transition-state theory on optB88-vdW//r2SCAN+rVV10 predicts that the reaction MoCl5 → MoCl4* + Cl* at a full inhibitor layer of imidazole (bound by imidazole → C3H3N2* + ½ H2; 3.9 per nm²) on bare TiN(100) surface (surface cell area 1.78 nm², p = 10 Pa) (remark: not checked against measurements; from a constrained structure, not a true saddle; other bonds change too; the product can fall back, so it assumes a further step that takes 1 s; with estimated vibrations) has a log10 of the net turnover frequency in s⁻¹ at 250 °C, neglecting competing reactions of 4.0, a log10 of the net turnover frequency in s⁻¹ at 400 °C, neglecting competing reactions of 0.1 and a log10 of the net turnover frequency in s⁻¹ at 550 °C, neglecting competing reactions of -2.6.
transition-state theory on HSE06-D3(BJ)//r2SCAN+rVV10 gives the reaction O-[C3H9Si]* + MoCl5 → O-MoCl4* + [C3H9Si]Cl at a full inhibitor layer of (dimethylamino)trimethylsilane (bound by SiMe3(NMe2) + H* → SiC3H9* + C2H7N; 3.1 per nm²), less one molecule per cell, on hydroxylated m-HfO2(-111) (2.3 terminal OH/nm², 2.3 bridging OH/nm²) (surface cell area 1.31 nm², p = 10 Pa) (remark: not checked against measurements; other bonds change too; the reference layer relaxed to a lower form; with estimated vibrations) a log10 of the forward rate constant from the adsorbed state (s⁻¹) at 400 °C of 6.8.
transition-state theory on r2SCAN+rVV10 gives bis(acetylacetonato)dioxomolybdenum adsorbed on a full inhibitor layer of bis(dimethylamino)dimethylsilane (bound by SiMe2(NMe2)2 → SiC4H12N* + C2H6N*; 1.3 per nm²) on clean W(110) (1.48 nm² of surface per supercell) (remark: not checked against measurements; the inhibitors move aside, over an unknown barrier; with estimated vibrations) a log10 of the pre-exponential factor for molecular desorption in s⁻¹ at 250 °C of 22.9.
transition-state theory on r2SCAN+rVV10 gives the reaction MoO2Cl2 → MoO2Cl* + Cl* at a full inhibitor layer of 3-hexyne (bound by hexyne + H* → C6H11*; 2.8 per nm²) on model of the native oxide film on cobalt, wurtzite CoO(0001) with bridging OH at a surface density of 5.7 nm⁻² (surface cell area 1.40 nm², p = 10 Pa) (remark: not checked against measurements; from a constrained structure, not a true saddle; other bonds change too; the top may be a constrained point on the way into the layer; with estimated vibrations) a log10 of the net turnover frequency in s⁻¹ at 250 °C, neglecting competing reactions of -9.0, a log10 of the net turnover frequency in s⁻¹ at 400 °C, neglecting competing reactions of -7.2 and a log10 of the net turnover frequency in s⁻¹ at 550 °C, neglecting competing reactions of -6.2.
transition-state theory on r2SCAN+rVV10 (no better than guessing on published processes) gives the initial uptake of tris(cyclopentadienyl)lanthanum with no inhibitor on pristine TiN(100) against an amorphous SiO2 surface carrying 4.1 OH groups per nm² (under 10 Pa of precursor) (remark: this method missed its lab check on sticking probabilities; first steps on ideal surfaces, not a film's selectivity; one patch of a glass that a learned potential made; the limits are for a further step that takes 1 s or no time; the slab has a lower form; this approach missed its lab check on selectivity; uptake on TiN(100) may be too high) a lower limit of log10 of the uptake rate on TiN(100) over that on SiO2 at 150 °C of -2.3, a lower limit of log10 of the uptake rate on TiN(100) over that on SiO2 at 250 °C of -2.8, a lower limit of log10 of the uptake rate on TiN(100) over that on SiO2 at 350 °C of -3.1, an upper end of the estimated range of log10 of the TiN(100)-to-SiO2 uptake rate ratio at 150 °C of 0.0, an upper end of the estimated range of log10 of the TiN(100)-to-SiO2 uptake rate ratio at 250 °C of 0.0 and an upper end of the estimated range of log10 of the TiN(100)-to-SiO2 uptake rate ratio at 350 °C of 0.0.
r2SCAN+rVV10 predicts that tetrakis(dimethylamido)hafnium adsorbed on a full inhibitor layer of benzoic acid (bound by PhCOOH + NH2* → C7H5O2* + NH3; 4.3 per nm²) on amorphous Si3N4 with 4.3 NH2 and 4.3 NH per nm² (1.16 nm² cell) (remark: not checked against measurements; one patch of a glass that a learned potential made; the slab has a lower form) has a non-dissociative adsorption energy (negative if bound) of -0.76 eV.
transition-state theory on rev-vdW-DF2//r2SCAN+rVV10 predicts that the reaction C6H17N2Si* → CH2* + C5H15N2Si* at a full inhibitor layer of bis(dimethylamino)dimethylsilane (bound by SiMe2(NMe2)2 → SiC6H17N2* + ½ H2; 2.0 per nm²) on bare Mo(110) (1.54 nm² cell) (remark: r2SCAN+rVV10 missed its lab check on layers' densities and losses; faster ways of decomposing weren't searched; the product can fall back, so it assumes a further step that takes 1 s; the products may lie far above their lowest places; with estimated vibrations) has a log10 of the net turnover frequency in s⁻¹ at 150 °C, neglecting competing reactions of 3.8, a log10 of the net turnover frequency in s⁻¹ at 250 °C, neglecting competing reactions of 2.9, a log10 of the net turnover frequency in s⁻¹ at 350 °C, neglecting competing reactions of 2.3 and a log10 of the net turnover frequency in s⁻¹ at 450 °C, neglecting competing reactions of 1.9.
transition-state theory on r2SCAN+rVV10 predicts that the reaction Hf(NMe2)4 → C8H23HfN4* + H* (by C-H scission; Hf(NMe2)4 = tetrakis(dimethylamido)hafnium) at a full inhibitor layer of aniline (bound by aniline → C6H6N* + ½ H2; 3.7 per nm²), less one molecule per cell, on clean Cu(110) (surface cell area 1.08 nm², p = 10 Pa) (remark: not checked against measurements; assumes that the H is carried off; with estimated vibrations) has a log10 of the net turnover frequency in s⁻¹ at 150 °C, neglecting competing reactions of 3.6, a log10 of the net turnover frequency in s⁻¹ at 250 °C, neglecting competing reactions of 2.5 and a log10 of the net turnover frequency in s⁻¹ at 350 °C, neglecting competing reactions of 1.3.
transition-state theory on HSE06-D3(BJ)//r2SCAN+rVV10 predicts that H2O adsorbed on a full inhibitor layer of ethanol (bound by EtOH + OH* → C2H5O* + H2O; 3.4 per nm²) on amorphous WO3 with 4.1 OH per nm² (a model of tungsten's native oxide) (1.46 nm² cell) (remark: r2SCAN+rVV10 missed its lab check on layers' densities and losses; one patch of a glass that a learned potential made) has an Arrhenius activation energy for molecular desorption (250 °C) of 0.38 eV, a base-10 logarithm of the rate constant for desorption of the intact molecule in s⁻¹ at 150 °C of 12.0 and a base-10 logarithm of the rate constant for desorption of the intact molecule in s⁻¹ at 250 °C of 12.8.
r2SCAN+rVV10 predicts that bis(hexafluoroacetylacetonato)copper adsorbed on amorphous SiO2 with a methylated surface, used as a model of SiOCH, having 2.8 Si-CH3 and 1.4 OH per square nanometer (2.90 nm² of surface per supercell) (remark: one patch of a glass that a learned potential made; the slab may have a lower form) has a minimum O(molecule)–H(surface) distance of 2.10 Å and a Q_Bader(adsorbate) of -0.05 e.
r2SCAN+rVV10 gives the reaction O-H* + Ru(tmm)(CO)3 → O-Ru(CO)3(tmm·H)* (Ru(tmm)(CO)3 = tricarbonyl(trimethylenemethane)ruthenium) on Si0.5Ge0.5(100) surface in which each Si–Ge dimer has OH on Si and H on Ge, with the OH alternating between the two sides of the row (1.22 nm² of surface per supercell) (remark: this method missed its lab check on barriers; a lower path may exist; one random arrangement of the alloy; the saddle covers only part of the step; the saddle may be that of another motion) an activation barrier from the adsorbed state of 1.01 eV and a transition-state energy referenced to the reactants at infinite separation of 0.38 eV.
optB88-vdW//r2SCAN+rVV10 predicts that the reaction Ru(dmbd)(CO)3 → C9H9O3Ru* + H* (by C-H scission, with the H going to the surface's N; Ru(dmbd)(CO)3 = tricarbonyl(2,3-dimethylbutadiene)ruthenium) on bare c-TaN(100) (distorted) (1.54 nm² of surface per supercell) (remark: r2SCAN+rVV10 missed its lab check on barriers; a structure isn't fully relaxed; includes a rearrangement of the surface; its electronic state is in doubt; the adsorbed molecule has a nearly broken bond; the ideal slab's distortion is peculiar to this cell) has an activation barrier from the adsorbed state of 1.88 eV.